DFT results

crystal & space group & case & method & result \\
\hline
Hf$_{3}$MoN$_{4}$ (hafnium molybdenum nitride) & C2/m, monoclinic & - & r²SCAN & lattice constant a 5.518 Å; lattice constant b 3.172 Å; lattice constant c 10.37 Å; density 12.78 g/cm³; mean distance to the nearest neighbour 2.219 Å; mean distance from Hf to its 6 nearest neighbours 2.236 Å \\
Hf$_{2}$Ni$_{2}$AlSb (hafnium nickel aluminum antimonide) & Fdd2, orthorhombic & niobium-for-hafnium substitution (Nb$_\text{Hf}$), site fraction 1/8 & r²SCAN & lattice constant a 8.444 Å; lattice constant b 8.435 Å; lattice constant c 11.94 Å; mean distance from the doped site to its 10 nearest neighbours 2.799 Å; change in volume per atom -0.809 % \\
Ca$_{2}$BiO$_{4}$ (calcium bismuth oxide) & I4$_{1}$/amd, tetragonal & molybdenum-for-bismuth substitution (Mo$_\text{Bi}$), site fraction 1/4 & r²SCAN & lattice constant a 6.757 Å; lattice constant c 9.637 Å; mean distance from the doped site to its 4 nearest neighbours 1.783 Å; change in volume per atom 1.005 % \\
La7In & Fm-3m & - & r²SCAN & lattice constant a 10.30 Å \\